Calculations on SnPtZnLi (#216) with PET-OMAD-S (machine-learned potential) yield a formation enthalpy of -0.5 eV/atom.
Calculations on VAlGe (#129) with optPBE-vdW yield a formation enthalpy of -0.2 eV/atom.
Calculations on Cd2MgTe3 (#6) with mBEEF yield a formation enthalpy of -0.7 eV/atom.
With WC, we obtain for Ti2NbAlC2 (P3m1) (remark: doubtful: it includes the strain energy of another functional's geometry) a formation enthalpy of -0.8 eV/atom.
Calculations on In2LiPS2 (#119) with hybrid DFT (HSE06) (remark: doubtful: it includes the strain energy of another functional's geometry) yield a formation enthalpy of -0.8 eV/atom.
Calculations on Co2Ni2GeSi (P4mm) with optB88-vdW (remark: doubtful: it includes the strain energy of another functional's geometry) yield a formation enthalpy of -0.2 eV/atom.
With DFT (LDA), we obtain for Ga2Zn2Ir2TiHf (#115) (remark: doubtful: it includes the strain energy of another functional's geometry) a formation enthalpy of -0.5 eV/atom.
With DFT (LDA), we obtain for CuY3 (#123) a formation enthalpy of -0.1 eV/atom.
With DFT (PBEsol), we obtain for HgAlSBr (Cm) a formation enthalpy of -0.8 eV/atom.
With rev-vdW-DF2, we obtain for Ga2InNSb2 (#8) (remark: doubtful: it includes the strain energy of another functional's geometry) a formation enthalpy of 0.0 eV/atom.
Calculations on V2CSn MAX phase with SevenNet-0 (machine-learned potential) yield a formation enthalpy of -0.4 eV/atom.
With hybrid DFT (HSE06), we obtain for vanadium diarsenide (VAs2) (#181) a formation enthalpy of 0.0 eV/atom.
Calculations on La2AgAl7 (P-4m2) with DFT (r2SCAN) yield a formation enthalpy of -0.4 eV/atom.
Calculations on PdPt5 (#65) with hybrid DFT (HSE06) yield a formation enthalpy of 0.0 eV/atom.
With optB88-vdW, we obtain for Sc2Ru3Ni (R-3m) (remark: doubtful: it includes the strain energy of another functional's geometry) a formation enthalpy of -0.5 eV/atom.
With SCAN, we obtain for AgNiHf2 (#225) (remark: doubtful: it includes the strain energy of another functional's geometry) a formation enthalpy of -0.1 eV/atom.